Relaxed structures from a DFT study of ZrO2 (Pca21); polar orthorhombic structure, axes b < c < a, in tension along [001]

They can include metastable forms, forms that only their symmetry keeps from distorting, and reference structures, such as a clean host or a free molecule. Many lattices were held, and may come from another functional.

The crystal (ZrO2), relaxed in r2SCAN with its tensile strain held at 1% and its other strains free:
{"group": "Pca2_1", "cell": {"a": 5.276, "b": 5.06, "c": 5.149}, "sites": [["O", "4a", 0.1353, 0.0664, 0.6059], ["O", "4a", 0.229, 0.5361, 0.0011], ["Zr", "4a", 0.0307, 0.2665, 0.25]]}

The crystal (ZrO2), relaxed in r2SCAN with its tensile strain held at 2.5% and its other strains free:
{"group": "Pca2_1", "cell": {"a": 5.264, "b": 5.038, "c": 5.226}, "sites": [["O", "4a", 0.1358, 0.0655, 0.6053], ["O", "4a", 0.2285, 0.5362, 0.0012], ["Zr", "4a", 0.031, 0.2667, 0.2506]]}

The crystal (ZrO2), relaxed in r2SCAN with its tensile strain held at 5% and its other strains free:
{"group": "Pca2_1", "cell": {"a": 5.246, "b": 4.998, "c": 5.353}, "sites": [["O", "4a", 0.1354, 0.5658, 0.6078], ["O", "4a", 0.2287, 0.0372, 0.9995], ["Zr", "4a", 0.0322, 0.7676, 0.2497]]}

The crystal (ZrO2), relaxed in r2SCAN with its tensile strain held at 7.5% and its other strains free:
{"group": "Pca2_1", "cell": {"a": 5.236, "b": 4.946, "c": 5.481}, "sites": [["O", "4a", 0.1334, 0.0699, 0.6183], ["O", "4a", 0.2313, 0.5403, 0.9937], ["Zr", "4a", 0.034, 0.2704, 0.245]]}

The crystal (ZrO2), relaxed in r2SCAN with its tensile strain held at 10% and its other strains free:
{"group": "Pca2_1", "cell": {"a": 5.259, "b": 4.818, "c": 5.608}, "sites": [["O", "4a", 0.1272, 0.0865, 0.6614], ["O", "4a", 0.2446, 0.5512, 0.9717], ["Zr", "4a", 0.0304, 0.2808, 0.224]]}

The crystal (ZrO2), relaxed in r2SCAN with its tensile strain held at 6.25% and its other strains free:
{"group": "Pca2_1", "cell": {"a": 5.24, "b": 4.973, "c": 5.417}, "sites": [["O", "4a", 0.1348, 0.0675, 0.6124], ["O", "4a", 0.2298, 0.5386, 0.997], ["Zr", "4a", 0.033, 0.2689, 0.2476]]}

The crystal (ZrO2), relaxed in r2SCAN with its tensile strain held at 8.75% and its other strains free:
{"group": "Pca2_1", "cell": {"a": 5.238, "b": 4.9, "c": 5.544}, "sites": [["O", "4a", 0.1309, 0.0763, 0.6339], ["O", "4a", 0.2372, 0.545, 0.9858], ["Zr", "4a", 0.0333, 0.2746, 0.2373]]}

The crystal (ZrO2), relaxed in r2SCAN with its tensile strain held at 7.9% and its other strains free:
{"group": "Pca2_1", "cell": {"a": 5.234, "b": 4.934, "c": 5.501}, "sites": [["O", "4a", 0.1327, 0.0718, 0.6226], ["O", "4a", 0.2334, 0.5421, 0.9917], ["Zr", "4a", 0.0335, 0.2716, 0.2427]]}

The crystal (ZrO2), relaxed in PBEsol with its tensile strain held at 1% and its other strains free:
{"group": "Pca2_1", "cell": {"a": 5.247, "b": 5.038, "c": 5.123}, "sites": [["O", "4a", 0.1343, 0.0685, 0.607], ["O", "4a", 0.2316, 0.538, 0.0013], ["Zr", "4a", 0.0314, 0.2672, 0.2487]]}

The crystal (ZrO2), relaxed in PBEsol with its tensile strain held at 2.5% and its other strains free:
{"group": "Pca2_1", "cell": {"a": 5.232, "b": 5.017, "c": 5.199}, "sites": [["O", "4a", 0.1353, 0.0673, 0.6057], ["O", "4a", 0.2312, 0.5381, 0.0018], ["Zr", "4a", 0.0317, 0.2674, 0.2494]]}

The crystal (ZrO2), relaxed in PBEsol with its tensile strain held at 5% and its other strains free:
{"group": "Pca2_1", "cell": {"a": 5.213, "b": 4.978, "c": 5.326}, "sites": [["O", "4a", 0.1349, 0.0674, 0.6072], ["O", "4a", 0.231, 0.5391, 0.0007], ["Zr", "4a", 0.0326, 0.2681, 0.249]]}

The crystal (ZrO2), relaxed in PBEsol with its tensile strain held at 7.5% and its other strains free:
{"group": "Pca2_1", "cell": {"a": 5.205, "b": 4.925, "c": 5.453}, "sites": [["O", "4a", 0.133, 0.071, 0.6168], ["O", "4a", 0.2329, 0.5421, 0.9953], ["Zr", "4a", 0.0337, 0.2709, 0.2448]]}

The crystal (ZrO2), relaxed in PBEsol with its tensile strain held at 10% and its other strains free:
{"group": "Pca2_1", "cell": {"a": 5.227, "b": 4.807, "c": 5.58}, "sites": [["O", "4a", 0.1266, 0.0855, 0.6521], ["O", "4a", 0.2436, 0.5515, 0.9766], ["Zr", "4a", 0.0325, 0.2801, 0.2283]]}

The crystal (ZrO2), relaxed in PBEsol with its tensile strain held at 6.25% and its other strains free:
{"group": "Pca2_1", "cell": {"a": 5.207, "b": 4.953, "c": 5.389}, "sites": [["O", "4a", 0.1344, 0.0686, 0.611], ["O", "4a", 0.2317, 0.5404, 0.9986], ["Zr", "4a", 0.0331, 0.2693, 0.2473]]}

The crystal (ZrO2), relaxed in PBEsol with its tensile strain held at 9.38% and its other strains free:
{"group": "Pca2_1", "cell": {"a": 5.211, "b": 4.858, "c": 5.548}, "sites": [["O", "4a", 0.1296, 0.0793, 0.6368], ["O", "4a", 0.2398, 0.5482, 0.9848], ["Zr", "4a", 0.0338, 0.2764, 0.2353]]}

The crystal (ZrO2), relaxed in PBEsol with its tensile strain held at 9.06% and its other strains free:
{"group": "Pca2_1", "cell": {"a": 5.207, "b": 4.874, "c": 5.532}, "sites": [["O", "4a", 0.1305, 0.0775, 0.6326], ["O", "4a", 0.2385, 0.5471, 0.9872], ["Zr", "4a", 0.034, 0.2753, 0.2372]]}

The crystal (ZrO2), relaxed in PBEsol with its tensile strain held at 8.75% and its other strains free:
{"group": "Pca2_1", "cell": {"a": 5.205, "b": 4.885, "c": 5.516}, "sites": [["O", "4a", 0.131, 0.076, 0.6288], ["O", "4a", 0.2371, 0.546, 0.9891], ["Zr", "4a", 0.0338, 0.2742, 0.2391]]}

The crystal (ZrO2), relaxed in PBEsol with its tensile strain held at 8.31% and its other strains free:
{"group": "Pca2_1", "cell": {"a": 5.203, "b": 4.902, "c": 5.494}, "sites": [["O", "4a", 0.1319, 0.0737, 0.6232], ["O", "4a", 0.2352, 0.5444, 0.9922], ["Zr", "4a", 0.0339, 0.2727, 0.2417]]}

The crystal (ZrO2), relaxed in RPBE with its tensile strain held at 1% and its other strains free:
{"group": "Pca2_1", "cell": {"a": 5.38, "b": 5.115, "c": 5.218}, "sites": [["O", "4a", 0.1378, 0.5591, 0.6008], ["O", "4a", 0.2177, 0.0297, 0.0024], ["Zr", "4a", 0.0308, 0.7643, 0.2537]]}

The crystal (ZrO2), relaxed in RPBE with its tensile strain held at 2.5% and its other strains free:
{"group": "Pca2_1", "cell": {"a": 5.372, "b": 5.093, "c": 5.295}, "sites": [["O", "4a", 0.138, 0.058, 0.6006], ["O", "4a", 0.2163, 0.5292, 0.0021], ["Zr", "4a", 0.0315, 0.2644, 0.2543]]}

The crystal (ZrO2), relaxed in RPBE with its tensile strain held at 5% and its other strains free:
{"group": "Pca2_1", "cell": {"a": 5.384, "b": 5.05, "c": 5.425}, "sites": [["O", "4a", 0.1375, 0.0558, 0.6034], ["O", "4a", 0.2106, 0.5263, 0.9986], ["Zr", "4a", 0.0341, 0.2644, 0.255]]}

The crystal (ZrO2), relaxed in RPBE with its tensile strain held at 3.75% and its other strains free:
{"group": "Pca2_1", "cell": {"a": 5.377, "b": 5.071, "c": 5.36}, "sites": [["O", "4a", 0.138, 0.0567, 0.6016], ["O", "4a", 0.2135, 0.5277, 0.0006], ["Zr", "4a", 0.0328, 0.2643, 0.2548]]}

The crystal (ZrO2), relaxed in RPBE with its tensile strain held at 4.37% and its other strains free:
{"group": "Pca2_1", "cell": {"a": 5.379, "b": 5.061, "c": 5.392}, "sites": [["O", "4a", 0.1378, 0.0563, 0.6023], ["O", "4a", 0.2123, 0.5271, 0.9997], ["Zr", "4a", 0.0335, 0.2644, 0.2549]]}

The crystal (ZrO2), relaxed in RPBE with its tensile strain held at 4.69% and its other strains free:
{"group": "Pca2_1", "cell": {"a": 5.382, "b": 5.055, "c": 5.409}, "sites": [["O", "4a", 0.1377, 0.0559, 0.6029], ["O", "4a", 0.2113, 0.5266, 0.999], ["Zr", "4a", 0.0341, 0.2644, 0.2551]]}
